Computed values

Within HSE06 + SOC, electrons in anorpiment (As2S3) [P-1] is found to have a thermopower at 300 K for a doping level of 1e+19 cm⁻³ of -368 μV K⁻¹, a thermopower at 300 K for a doping level of 1e+20 cm⁻³ of -184 μV K⁻¹ and a thermopower at 300 K for a doping level of 1e+21 cm⁻³ of -37 μV K⁻¹.

O6 Sr1 Te1 Zr1 [P312] was studied in r2SCAN, where its refractive index for light polarized perpendicular to the c axis equals 1.923 and its index of refraction for c-polarized light equals 1.688.

ZrMnSi [Pnma] was studied in r2SCAN, where its wavenumber shift per unit pressure of the highest-lying mode equals 4.5 cm-1/GPa, its Gruneisen parameter of the highest phonon mode equals 1.49, its minimum mode Grüneisen parameter for frequencies at or above 50 cm-1 equals 0.2 and its volumetric elastic modulus equals 127 GPa.

Within r2SCAN, Mg1 Pd1 Pt4 Sb1 [P4/mmm] is found to have an energy of the highest-frequency phonon mode of 34 meV.

O4 Sn3 [P4<sub>2</sub>/mbc] (at 300 K) was studied in r2SCAN, where its Λ<sub>median</sub> of heat-carrying phonons equals 90 nm, its median v<sub>g</sub> (heat carriers) equals 2.2 km s⁻¹ and its κ-weighted median phonon relaxation time equals 32 ps.

Within r2SCAN, alarsite (AlAsO<sub>4</sub>) (at 300 K) is found to have a third-order force as a percentage of the second-order force for classical thermal displacements of 15, a percent of heat-carrying phonon scattering due to four-phonon processes of 29 and a percentage of κ<sub>lat</sub> carried by phonon coherences of 10.

Within r2SCAN, O8 Ru3 Ti1 [Immm] is found to have a volume of 10.6 Å3/atom.

tetragonal MoB was studied in r2SCAN, where its axial thermal expansivity (1/a)(da/dT) at 300 K equals 6.0 ppm/°C, its α<sub>b</sub> (300 K) equals 6.0 ppm/°C and its linear thermal expansion coefficient along the c axis at 300 K equals 4.5 ppm/°C.

Within HSE06, I1 Na1 Ni1 O6 [P312] is found to have an electronic dielectric constant of 4.32, a refractive index of 2.08, a n<sub>max</sub> − n<sub>min</sub> of 0.658, a normal-incidence reflectance below the band gap of 0.123 and an electronic part of the polarisability (α<sub>el</sub>) of 13.7 Å³ per formula unit.

Hg1 Mg2 Se5 Zn2 [I-4m2] was studied in r2SCAN+rVV10, where its single-axis rms displacement u<sub>rms</sub> (Mg, 0 K) equals 0.060 Å, its single-axis rms displacement u<sub>rms</sub> (Hg, 0 K) equals 0.047 Å, its single-axis rms displacement u<sub>rms</sub> (Zn, 0 K) equals 0.050 Å and its single-axis rms displacement u<sub>rms</sub> (Se, 0 K) equals 0.045 Å.

Electrons in AgRh(SO4)2 [C2/m] was studied in r2SCAN + SOC, where its maximum PF/τ at 300 K equals 23 ×10¹⁰ W/(m K² s), its maximum PF/τ at 600 K equals 39 ×10¹⁰ W/(m K² s) and its maximum PF/τ at 900 K equals 44 ×10¹⁰ W/(m K² s).

Pb6 Se5 [C2/m] was studied in r2SCAN + SOC (remark: The undoped crystal's own electrons and holes change the coefficient by 10 μV/K or more up to 10²⁰ per cm³ at 300 K, up to 10²¹ at 600 K and up to 10²¹ at 900 K, and the second set's often at heavier doping and lower temperature too. Those values, of which some even have their sign reversed, hang on the overlap, and on giving electrons and holes the same relaxation time. r2SCAN can close a real gap. HSE06 gives these bands no gap), where its undoped Seebeck coefficient α at 300 K (scattering rate ∝ DOS) equals 9 μV K⁻¹, its undoped Seebeck coefficient α at 600 K (scattering rate ∝ DOS) equals 15 μV K⁻¹ and its undoped Seebeck coefficient α at 900 K (scattering rate ∝ DOS) equals 18 μV K⁻¹.

In1 Ir1 O4 [P2<sub>1</sub>/c] (at 300 K) was studied in r2SCAN, where its phonon frequency below which 50% of the heat is carried for a grain size of 100 nm equals 107 cm⁻¹ and its phonon frequency below which 90% of the heat is carried for a grain size of 100 nm equals 236 cm⁻¹.

Within r2SCAN, B5 Ba3 O14 P1 Zn1 [Pmn2<sub>1</sub>] is found to have an electronic dielectric constant of 2.88, an ionic contribution to the dielectric constant of 5.83, a refractive index of 1.70, a n<sub>max</sub> − n<sub>min</sub> of 0.036, a normal-incidence reflectance below the band gap of 0.067 and an electronic part of the polarisability (α<sub>el</sub>) of 27.7 Å³ per formula unit. In experiments on it, the size of the birefringence is 0.033 (single crystal, at 1064 nm, minimum deviation).

Within r2SCAN, Zn2(AsO4)(OH) [Pnnm] is found to have a mean Zn on-site force constant of 153 N/m, a mean H on-site force constant of 286 N/m, a mean As on-site force constant of 777 N/m and a mean O on-site force constant of 289 N/m.

MnCo4Al5 [P4/mmm] was studied in r2SCAN, where its rms vibrational amplitude of manganese in the c direction at 298 K equals 0.058 Å, its rms displacement of Mn perpendicular to c at 298 K equals 0.066 Å, its rms vibrational amplitude of cobalt in the c direction at 298 K equals 0.060 Å, its rms displacement of Co perpendicular to c at 298 K equals 0.059 Å, its rms vibrational amplitude of aluminum in the c direction at 298 K equals 0.063 Å and its rms displacement of Al perpendicular to c at 298 K equals 0.063 Å.

Within r2SCAN+U+rVV10, Tl2Mn3Cl8 [C2/m] (at 300 K) is found to have a third-order force as a percentage of the second-order force for classical thermal displacements of 26, a percent of heat-carrying phonon scattering due to four-phonon processes of 11 and a percentage of κ<sub>lat</sub> carried by phonon coherences of 30.

In1 La2 Rh2 [P4/mbm] was studied in r2SCAN, where its free-carrier plasma frequency equals 2.8 eV, its RMS Fermi speed equals 0.35 ×10⁶ m/s, its ω<sub>log</sub> equals 7.7 meV, its root-mean-square phonon energy ħω_2 weighted by electron–phonon coupling equals 8.9 meV, its λ⟨ω²⟩ equals 76 meV² and its phonon energy at which the cumulative electron-phonon coupling λ(ω) reaches half its total equals 7.5 meV.

Cs2 O3 Te1 [P321] was studied in HSE06, where its electronic dielectric constant equals 2.80, its refractive index equals 1.67, its n<sub>max</sub> − n<sub>min</sub> equals 0.036, its normal-incidence reflectance below the band gap equals 0.063 and its electronic part of the polarisability (α<sub>el</sub>) equals 13.8 Å³ per formula unit.

Zn3Ga2Cr12S24 [I-4m2] (at 300 K) was studied in r2SCAN, where its lattice contribution to the thermal conductivity parallel to a equals 17 W/(m·K), its lattice thermal conductivity along the b axis equals 17 W/(m·K) and its lattice thermal conductivity along the c axis equals 14 W/(m·K).

Holes in B2 Ir3 Lu1 [P6/mmm] was studied in r2SCAN + SOC (remark: The undoped crystal's own electrons and holes change the coefficient by 10 μV/K or more up to 10²¹ per cm³ at 300 K, up to 10²¹ at 600 K and up to 10²¹ at 900 K, and the second set's often at heavier doping and lower temperature too. Those values, of which some even have their sign reversed, hang on the overlap, and on giving electrons and holes the same relaxation time. r2SCAN can close a real gap), where its thermopower at 300 K for a doping level of 1e+18 cm⁻³ equals -11 μV K⁻¹, its thermopower at 300 K for a doping level of 1e+19 cm⁻³ equals -11 μV K⁻¹, its thermopower at 300 K for a doping level of 1e+20 cm⁻³ equals -11 μV K⁻¹ and its thermopower at 300 K for a doping level of 1e+21 cm⁻³ equals -11 μV K⁻¹.

Ba5 S4 Te1 [C2/m] was studied in r2SCAN+rVV10 (remark: without LO-TO splitting), where its top zone-centre optical mode equals 215 cm⁻¹.

Within r2SCAN+rVV10, Cr1 S8 Zr3 [R-3m] (at 300 K) is found to have a median group velocity v<sub>g</sub> of the heat carriers in the most thermally resistive direction of 2.1 km s⁻¹ and a median τ of heat-carrying phonons along the direction of lowest κ of 22 ps.

Within r2SCAN+rVV10, Ga1 Te1 [R3m] (at 300 K) is found to have a κ<sub>L</sub> ∥ a (within one 100 nm grain) of 8.1 W/(m·K), an intragranular κ<sub>lat</sub> along the b axis (grain size 100 nm) of 8.1 W/(m·K) and a lattice thermal conductivity κ<sub>L</sub> of an individual 100 nm crystallite along the c axis of 0.71 W/(m·K).